hydroxylated α-Al₂O₃(0001) (15.3 nm⁻² bridging OH) with 5.8 nm⁻² adsorbed HCl, 1.37 nm^2 surface supercell by RPBE//r2SCAN+rVV10 => E_vac(modified) − E_vac(unmodified), each relative to the potential deep in the slab 3.30 eV
Σ11 (441)/(-2-25)[1-10] asymmetric tilt grain boundary in bcc Mo by r2SCAN + Landauer transport (remark: this method missed its lab check; may not be converged) => area-specific resistance 1.03 fΩ m², mean reflection coefficient for electrons arriving from the (441) grain 54.4 %, mean reflection coefficient for electrons arriving from the (-2-25) grain 55.8 %, ballistic Landauer conductance per unit area 0.5365 ×10¹⁵ S/m²
surface obtained from bare a-InGaZnO₄ by exchanging 7.7 O per nm² for 2 Cl apiece, removal of one surface atom as InCl3(g), 1.16 nm^2 surface supercell by HSE06//r2SCAN+rVV10 (remark: not checked against measurements; a rebuilt layer, which a real surface needn't reach; an upper bound; one patch of a glass that a learned potential made) => energy of removal at the most favourable site found, using surface ligands where any are needed 0.77 eV
Me-amd adlayer on Ru(10-11), 1.59 nm² cell, Me-amd: N,N'-dimethylacetamidinate by rev-vdW-DF2 => work function Φ at 2.5 nm⁻² 3.08 eV, average net Bader charge on each adsorbate at 2.5 nm^-2 -0.72 e, work function Φ at 3.2 nm⁻² 2.70 eV, average net Bader charge on each adsorbate at 3.2 nm^-2 -0.51 e, work function Φ at 3.8 nm⁻² 2.26 eV, average net Bader charge on each adsorbate at 3.8 nm^-2 -0.52 e
dissociative electron attachment to gas-phase ZrCl(NH₂)₃ yielding Zr(NH₂)₃⁻ + Cl by CCSD(T)//ωB97X-D3(BJ) (remark: not checked against measurements) => thermochemical threshold at 0 K 4.91 eV
gas-phase dissociative ionization e⁻ + c-C4F8O → C4F7O (SMILES F[C]1OC(F)(F)C(F)(F)C1(F)F) + F⁺ + 2 e⁻, parent molecule: octafluorotetrahydrofuran by B2GP-PLYP-D3(BJ)//ωB97X-D3(BJ) (remark: this method's mean absolute error is over its lab check's limit) => thermochemical threshold at 0 K 22.44 eV
NiCl on the Al/Ni-terminated (110) surface of NiAl at an initial AlCl coverage of 7.5 nm⁻², cell cross-section 0.94 nm^2 by RPBE//rev-vdW-DF2 (remark: the same calculation in rev-vdW-DF2 missed its lab check on clean surfaces; the layer rearranges into a higher form than its reference, and a lower one may exist) => formation energy (reference species: Ni(s), HCl(g), H₂(g)) 0.56 eV, adsorption energy relative to that on the clean surface (positive = destabilized) 0.78 eV
tausonite (SrTiO₃), Mo-on-Ti substitution (Mo_Ti) by HSE (remark: less sure for a partly filled d or f shell; a charge may not be stable; the host's gap is unsure) => (+2/+1) defect level above the top of the valence band 2.49 eV, (+2/+1) defect level below the bottom of the conduction band 0.84 eV, (+1/0) defect level above the top of the valence band 2.72 eV, (+1/0) defect level below the bottom of the conduction band 0.62 eV, (0/-1) defect level above the top of the valence band 2.88 eV, (0/-1) defect level below the bottom of the conduction band 0.45 eV
amorphous 4:1:1 indium-gallium-zinc oxide, Zn atom (neighbours O at 1.98, 1.99 and 2.01 Å; H at 1.61 Å; nearest metal In at 2.77 Å; 1.61 Å from the defect) at interstitial H (charge -1; as H on metal; nearest metals Zn at 1.6 Å, In at 1.8 Å, In at 3.0 Å, Ga at 3.2 Å and In at 3.2 Å) by LAK on r2SCAN geometries (remark: such values missed their lab check; a learned potential made the glass; usually not the lowest form at this charge) => zinc-67 quadrupolar coupling C_Q 20.2 MHz, asymmetry ηQ of the quadrupole coupling tensor 0.35
one Mn atom on a free-standing 1H-WS₂ sheet missing one complete WS_6 trigonal prism, at its landing site by r2SCAN+rVV10 (remark: this method missed its lab check) => perpendicular distance from the mid-plane of the sheet 0.00 Å
gas-phase dissociative electron attachment e⁻ + GeH(NMe2) → GeH + NMe2⁻ by CCSD(T)//ωB97X-D3(BJ) (remark: not checked against measurements) => thermochemical threshold at 0 K 2.90 eV
GeCl₂(OH)⁻ + Cl dissociation channel of isolated GeCl₃(OH)⁻ by ωB97M-V//ωB97X-D3(BJ) (remark: not checked against measurements) => D(0 K) 1.98 eV
O vacancy with added H near the amorphous HfO₂/amorphous InGaZn₄O₇ interface, a-InGaZn₄O₇ side of interface 1, d = 0.6 Å by r²SCAN (remark: one site in one model; a nearby site is lower; a lower state of another sort isn't counted; includes a wider rearrangement of the stack; a lower structure may be missing; the passivant doesn't stay bonded at the defect; its depth differs with its charge; not checked against measurements) => binding energy versus interstitial H 5.8 Å into amorphous InGaZn₄O₇, positive if bound, p-type limit with EF at the a-InGaZn₄O₇ VBM 1.49 eV, H dissociation energy to interstitial H 5.8 Å into a-InGaZn₄O₇, EF at the CBM of a-InGaZn₄O₇ 1.49 eV
gas-phase ion-pair formation e⁻ + GaEtCl → GaEt⁺ + Cl⁻ + e⁻ by B2GP-PLYP-D3(BJ)//ωB97X-D3(BJ) (remark: not checked against measurements) => thermochemical threshold at 0 K 6.85 eV
the reaction RhCl2* + H* → RhCl* + HCl* on Al/Rh-terminated RhAl(110) by harmonic transition-state theory on rev-vdW-DF2 (remark: this method missed its lab check on barriers; only an estimate, as no saddle converged) => log10 of the site-normalized forward rate constant in s⁻¹ at unit coverages, 200 °C -4.4, log10 of the site-normalized forward rate constant in s⁻¹ at unit coverages, 300 °C -1.1, log10 of the site-normalized forward rate constant in s⁻¹ at unit coverages, 400 °C 1.2, log10 of the site-normalized backward rate constant in s⁻¹ at unit coverages, 300 °C 12.2
methylated a-SiO₂ slab modeling SiOCH, bearing 2.8 Si-CH₃ groups and 1.4 OH groups per nm², HfI4 adsorbed, simulation cell cross-section 1.45 nm² by transition-state theory on HSE06-D3(BJ)//r2SCAN+rVV10 (remark: not checked against measurements; one patch of a glass that a learned potential made; the slab may have a lower form) => activation energy for molecular desorption from the Arrhenius equation at 250 °C 1.17 eV, decadic logarithm of the molecular desorption rate constant in s⁻¹ at 150 °C 3.9, decadic logarithm of the molecular desorption rate constant in s⁻¹ at 250 °C 6.6, decadic logarithm of the molecular desorption rate constant in s⁻¹ at 350 °C 8.4, decadic logarithm of the molecular desorption rate constant in s⁻¹ at 450 °C 9.7
clean W(110), C atom (bonded to 2 H and 2 C) of intact adsorbed EtCOOH, adsorbate coverage of 0.88 per nm² by RPBE ΔSCF on r2SCAN+rVV10 geometries (remark: not checked against measurements) => core-level C 1s binding-energy shift (relative to C bonded to 2 H and 2 C in gaseous EtCOOH, after adding the adsorbate-free surface's work function) -1.63 eV
Hf(NMe2)4 adsorbed on hydroxylated hexagonal La2O3(0001), with 10.0 OH per nm², molecularly adsorbed at 0.83 per nm² by ωB97M-V//r2SCAN+rVV10 (remark: not checked against measurements; one of several forms of this termination; the surface is metastable, as it has a lower form) => adsorption energy E_ads (negative = exothermic) -2.21 eV
amorphous 3:2:1 indium-gallium-zinc oxide, O atom (bonded to 1 In, 1 Ga and 1 Zn; 3.79 Å from the defect) at an O vacancy (charge +2; the missing O was bonded to 2 In and 1 Zn; nearest metals In at 2.3 Å, In at 2.6 Å, Zn at 2.8 Å, Ga at 2.9 Å and Ga at 3.4 Å) by r²SCAN (remark: not checked against measurements; a learned potential made the glass; without the cell's charged background, about 0.2 eV higher per unit of positive charge; with the core hole its sign may differ) => initial-state ΔBE(O 1s) vs. the O mean in the defect-free film -0.93 eV, defect-induced initial-state shift in the O 1s binding energy of the same atom -0.05 eV
gas-phase reaction TaF4(OH) → TaF3(OH) + F by ωB97M(2)//PBE0-D3(BJ) => reaction enthalpy for bond cleavage at 298 K 580.1 kJ/mol
the reaction SiH3OC(CH3)(CHC(CH3)(O))* → acac* + SiH3* on Si-terminated MnP-type RhSi(011) (axes b < a < c), acac: acetylacetonate by rev-vdW-DF2 (remark: DFT didn't follow the whole path) => stretched O-Si bond length in the TS geometry (bond breaking) 2.18 Å, rigid-slab imaginary frequency at the first-order saddle point, given as a positive number 484 cm^-1, transition-state net Bader charge of the adsorbate -0.71 e, zero-point energy correction to the forward activation energy -0.08 eV
interstitial O in amorphous In-Zn oxide (In:Zn = 5:1) by HSE (remark: a learned potential made the glass; not checked against measurements, and a related check on crystals missed) => standard deviation of the ε(0/-2) transition level across defect sites 0.16 eV, standard deviation over sites of the (0/-2) transition level above the valence band maximum 0.21 eV
amorphous In-Ga-Zn oxide (In:Ga:Zn = 3:1:2), Zn atom (neighbours O at 1.97, 1.99 and 1.99 Å; H at 1.63 Å; nearest metal Zn at 2.84 Å; 1.63 Å from the defect) at interstitial H (charge -1; as H on metal; nearest metals Zn at 1.6 Å, Zn at 1.7 Å, Ga at 3.1 Å, In at 3.3 Å and In at 3.3 Å) by LAK on r2SCAN geometries (remark: such values missed their lab check; a learned potential made the glass; usually not the lowest form at this charge; the sign means little, as η is near 1) => zinc-67 quadrupolar coupling C_Q 13.2 MHz, asymmetry ηQ of the quadrupole coupling tensor 0.91
hexagonal GaN (P63mc) with Si substituting for 6.25% of the N atoms (2.7×10²¹ cm⁻³), non-SOC calculation, ordered array of neutral impurities, host at its undoped r2SCAN lattice constants by LAK on r2SCAN geometries (remark: not checked against measurements; one dopant per cell can't show mixed charge states) => number of delocalized host-band carriers per dopant atom 0.00